Computed values

Q: What does PET-OMat-S (machine-learned potential) give for La2CoGa8 in P4/mmm (-1% uniaxial strain parallel to [100])?
A: The energy relative to the unstrained cell is 0.691 meV/atom and the uniaxial stress, positive in tension is -1.115 GPa.

Task: estimate the MACE-MPA-0+D3(BJ) (machine-learned potential) result for Mg2CdZnO4 in Pm (+0.8% uniaxial strain along [100]).
Answer: energy relative to the unstrained cell 0.279 meV/atom and uniaxial stress, positive in tension 0.872 GPa

Task: estimate the DFT (r2SCAN) result for In3Ga4Sb4As3 in R3m (+1.2% isotropic strain within the (0001) plane).
Answer: energy relative to the unstrained cell 2.778 meV/atom and mean in-plane stress, positive in tension 1.312 GPa

Q: What does Tersoff (force field) give for GeSi13 in Cm (-1.6% uniaxial strain parallel to [010])?
A: The energy relative to the unstrained cell is 2.257 meV/atom and the uniaxial stress, positive in tension is -2.196 GPa.

Task: estimate the MACE-MPA-0 (machine-learned potential) result for Ti5Co6Ni in Immm ([010]–[100] shear strain: +2.25%).
Answer: energy relative to the unstrained cell 1.500 meV/atom and shear stress 1.681 GPa

Q: What does Stillinger-Weber (force field) give for CdZnSe2 in P3m1 (-2.4% isotropic strain within the (0001) plane)?
A: The energy relative to the unstrained cell is 11.89 meV/atom and the mean in-plane stress, positive in tension is -3.165 GPa.

Q: What does PET-OMat-S (machine-learned potential) give for UWB4 in Cmmm (+1% biaxial strain in the (001) plane)?
A: The energy relative to the unstrained cell is 2.633 meV/atom and the mean in-plane stress, positive in tension is 3.812 GPa.

Task: estimate the PET-MAD-S 1.6 (machine-learned potential) result for PbTi3O7 in P21/m (uniaxial [100] strain of -3%, laterally clamped).
Answer: energy relative to the unstrained cell 7.617 meV/atom and uniaxial stress, positive in tension -6.863 GPa

Task: estimate the DFT (r2SCAN) result for ScInSi2O7 in Imma (-3% isotropic strain within the (001) plane).
Answer: energy relative to the unstrained cell 32.20 meV/atom and mean in-plane stress, positive in tension -18.68 GPa

Q: What does PET-OMat-S (machine-learned potential) give for TaNbCo4Mo2 in P-4m2 (+1.5% biaxial strain parallel to (001), zero out-of-plane strain)?
A: The energy relative to the unstrained cell is 7.466 meV/atom and the mean in-plane stress, positive in tension is 5.577 GPa.

Task: estimate the r2SCAN+rVV10 result for SnC6Si in Amm2 (+1% uniaxial strain along [010]).
Answer: energy relative to the unstrained cell 0.070 meV/atom and uniaxial stress, positive in tension 0.210 GPa

Q: What does r2SCAN+D4 give for β-As2Te3 (+0.75% isotropic strain within the (0001) plane)?
A: The energy relative to the unstrained cell is 0.896 meV/atom and the mean in-plane stress, positive in tension is 0.679 GPa.

Q: What does r2SCAN+D4 give for LuAu2 in P6/mmm (+3.6% uniaxial strain parallel to [0001]) (remark: doubtful)?
A: The energy relative to the unstrained cell is 8.750 meV/atom.

Task: estimate the rev-vdW-DF2 result for tetradymite-type Sb2SeTe2 ([1-100]–[0001] shear strain: +5.4%).
Answer: energy relative to the unstrained cell 5.480 meV/atom and shear stress 0.872 GPa

Q: What does r2SCAN-L give for PdIn2Br4Cl2 in I4/mmm (-1.5% uniaxial strain along [001], other dimensions held)?
A: The energy relative to the unstrained cell is 1.113 meV/atom and the uniaxial stress, positive in tension is -0.462 GPa.

Q: What does DFT (r2SCAN) give for Cs2InF5 in P4/mmm (+0.75% isotropic strain within the (001) plane)?
A: The energy relative to the unstrained cell is -0.091 meV/atom and the mean in-plane stress, positive in tension is 0.253 GPa.

Q: What does WC give for LuSiO in R-3m ([11-20]–[1-100] shear strain: +2.25%)?
A: The energy relative to the unstrained cell is 1.658 meV/atom and the shear stress is 1.471 GPa.

Task: estimate the DFT (PBEsol) result for Cr3Rh4 in I4/mmm (+1.5% isotropic strain within the (001) plane) (remark: doubtful).
Answer: energy relative to the unstrained cell 7.368 meV/atom

Task: estimate the SevenNet-l3i5 (machine-learned potential) result for TiCo6Al6 in Immm (+2% biaxial strain in the (001) plane).
Answer: energy relative to the unstrained cell 8.088 meV/atom and mean in-plane stress, positive in tension 4.847 GPa

Q: What does PET-OMAD-S (machine-learned potential) give for ilmenite-type MgGeO3 in R-3 (+0.5% uniaxial strain along [0001])?
A: The energy relative to the unstrained cell is 0.187 meV/atom and the uniaxial stress, positive in tension is 1.219 GPa.

Task: estimate the SevenNet-0+D3(BJ) (machine-learned potential) result for C6H6N4O2 in P-1 (+2% isotropic strain within the (100) plane).
Answer: energy relative to the unstrained cell 0.599 meV/atom and mean in-plane stress, positive in tension 0.519 GPa

Q: What does DFT (r2SCAN) give for Mg7S2Se2Te3 in R3m (-1.5% isotropic strain within the (11-20) plane)?
A: The energy relative to the unstrained cell is 3.123 meV/atom and the mean in-plane stress, positive in tension is -1.161 GPa.

Task: estimate the PET-OMAD-S (machine-learned potential) result for Ta2WGe2 in P4/mbm (+3% isotropic strain within the (001) plane).
Answer: energy relative to the unstrained cell 22.65 meV/atom and mean in-plane stress, positive in tension 7.158 GPa

Task: estimate the DFT (r2SCAN) result for MgHfN2 in P3m1 (-1.5% biaxial strain in the (11-20) plane, other dimensions held).
Answer: energy relative to the unstrained cell 8.032 meV/atom and mean in-plane stress, positive in tension -7.163 GPa